Simulation summary

## ferroelectric orthorhombic (Pca2_1) HfO₂ with 1.56% uncompensated oxygen vacancies (per O site), Hf₃₂O₆₃ supercell, zero stress
r2SCAN+rVV10 results
remark: not checked against measurements
tr(ε^S)/3 (static, relative): 21.0
ε∞ (mean): 4.90
κ along the long axis a (static, fixed strain): 18.8
static dielectric constant along b at fixed strain: 22.8
εcc(0) at fixed strain, c being the polar axis: 21.4

## monoclinic HfO₂ (P21/c) alloyed with La and Nb at 6.25% and 6.25% of the metal sites, respectively, Hf₂₈La₂Nb₂O₆₄ SQS supercell, one configuration, matched to the polar phase's (001) plane at +2% biaxial strain, own lowest-energy orientation
DFT-LDA results
remark: not checked against measurements
tr(ε^S)/3 (static, relative): 19.5
static relative permittivity perpendicular to the film, strain fixed, long and twofold axes in-plane: 22.6
ε∞ (mean): 5.09
lowest principal static dielectric constant at constant strain: 15.9
median principal value of the static relative permittivity tensor, constant strain: 19.6
ε_max^S (static, largest principal value): 22.9

## cation-codoped polar orthorhombic ZrO₂ containing La (12.5% of cation sites) and Ta (12.5% of cation sites), relaxed lattice parameters and positions (zero stress), one Zr₂₄La₄Ta₄O₆₄ SQS, no configurational averaging
DFT-LDA results
tr(ε^S)/3 (static, relative): 32.5
κ along the long axis a (static, fixed strain): 23.6
static dielectric constant along b at fixed strain: 31.8
εcc(0) at fixed strain, c being the polar axis: 42.0

## monoclinic (P21/c) ZrO2 with Al on 6.25% of the cation sites, compensating vacancies on 1.56% of the O sites and uncompensated vacancies on 3.12% of the O sites, stress-free, one quasi-random Zr30Al2O61 cell
hybrid DFT (HSE06) results
remark: not checked against measurements
tr(ε^S)/3 (static, relative): 18.6
ε∞ (mean): 4.80
lowest principal static dielectric constant at constant strain: 15.7
median principal value of the static relative permittivity tensor, constant strain: 19.1
ε_max^S (static, largest principal value): 21.0

## polar Pca2₁ HfO₂ containing Ca on 3.12% of cation sites together with compensating O-site vacancies on 1.56% of O sites, (111) film, equibiaxial strain -1%, one SQS realization, cell contents Hf₃₁CaO₆₃
DFT (r2SCAN) results
remark: not checked against measurements
tr(ε^S)/3 (static, relative): 20.9
κ along the surface normal of the film (static, fixed strain): 22.1
ε∞ (mean): 4.65
κ along the long axis a (static, fixed strain): 18.7
static dielectric constant along b at fixed strain: 22.2
εcc(0) at fixed strain, c being the polar axis: 21.9

## rutile TiO₂ codoped with 1 Sc_Ti and 1 F_O per 8 f.u., clamped single-domain crystal at 0 K, lowest-energy atomic arrangement found, optimized at zero stress, space group Imm2, referred to ideal rutile axes a ≤ b
DFT-LDA results
remark: the same calculation in r2SCAN+rVV10 missed its lab check; undoped rutile TiO2 comes out much too soft
average total (electronic + ionic) dielectric constant: 92.1
static dielectric constant ε0 in the a direction: 94.2
static εr along b: 94.2
c-axis static κ: 88.0

## polar Pca2₁ phase of HfO₂ doped with N on 3.12% of anion sites and compensated by vacancies on 1.56% of O sites, Hf₃₂O₆₁N₂ supercell, +2% biaxial strain in the (111) film plane
r2SCAN+rVV10 results
remark: not checked against measurements
tr(ε^S)/3 (static, relative): 23.2
κ along the surface normal of the film (static, fixed strain): 21.2
ε∞ (mean): 4.79
κ along the long axis a (static, fixed strain): 20.3
static dielectric constant along b at fixed strain: 24.4
εcc(0) at fixed strain, c being the polar axis: 24.8

## polar Pca2₁ ZrO₂ containing Cd on 3.12% of cation sites together with compensating O-site vacancies on 1.56% of O sites, relaxed lattice parameters and positions (zero stress), one Zr₃₁CdO₆₃ SQS, no configurational averaging
r2SCAN+rVV10 results
tr(ε^S)/3 (static, relative): 24.9
κ along the long axis a (static, fixed strain): 21.4
static dielectric constant along b at fixed strain: 26.2
εcc(0) at fixed strain, c being the polar axis: 27.1

## polar orthorhombic HfO₂ with Zr substituting for 50% of the cations, relaxed lattice parameters and positions (zero stress), one Hf₁₆Zr₁₆O₆₄ SQS, no configurational averaging
DFT (PBEsol) results
tr(ε^S)/3 (static, relative): 24.2
κ along the long axis a (static, fixed strain): 21.3
static dielectric constant along b at fixed strain: 26.8
εcc(0) at fixed strain, c being the polar axis: 24.6

## (Gd,Ti):ZrO₂, tetragonal P42/nmc, 6.25% Gd plus 3.12% Ti cation-site substitution with compensating vacancies on 1.56% of O sites, relaxed lattice parameters and positions (zero stress), one Zr₂₉Gd₂TiO₆₃ SQS, no configurational averaging
hybrid DFT (HSE06) results
remark: the same calculation in r2SCAN+rVV10 missed its lab check
tr(ε^S)/3 (static, relative): 39.4
lowest principal static dielectric constant at constant strain: 21.6
median principal value of the static relative permittivity tensor, constant strain: 45.4
ε_max^S (static, largest principal value): 51.1

## Mg-doped m-HfO₂ (P21/c), 3.12 cat% Mg, with 1.56% compensating O vacancies, Hf₃₁MgO₆₃ SQS supercell, one configuration, matched to the polar phase's (111) plane at -2% biaxial strain, own lowest-energy orientation
DFT (PBEsol) results
remark: not checked against measurements; the monoclinic phase is strongly distorted
tr(ε^S)/3 (static, relative): 20.7
static out-of-plane κ at fixed strain, long axis ≈55° and twofold axis ≈55° from the film normal, normal within its acute angle: 20.0
ε∞ (mean): 4.87
lowest principal static dielectric constant at constant strain: 15.4
median principal value of the static relative permittivity tensor, constant strain: 20.2
ε_max^S (static, largest principal value): 26.4

## charge-compensated Y-doped tetragonal Hf₀.₅Zr₀.₅O₂ (P42/nmc) with Y on 6.25% of cation sites and vacancies on 1.56% of O sites, Hf₁₅Zr₁₅Y₂O₆₃ SQS supercell, one configuration, matched to the polar phase's (001) plane at -1% biaxial strain, own lowest-energy orientation
DFT (r2SCAN) results
remark: the same calculation in r2SCAN+rVV10 missed its lab check
tr(ε^S)/3 (static, relative): 57.6
clamped static out-of-plane κ for a fourfold axis lying in the film plane: 82.0
lowest principal static dielectric constant at constant strain: 20.1
median principal value of the static relative permittivity tensor, constant strain: 59.5
ε_max^S (static, largest principal value): 93.1